Calculated properties

Crystal  Symmetry  Functional  Remark  E − E(I4/mmm) [meV per atom]
Nb2O5 (niobium pentoxide)  #10  revPBE  doubtful: it includes the strain energy of another functional's geometry  -45.40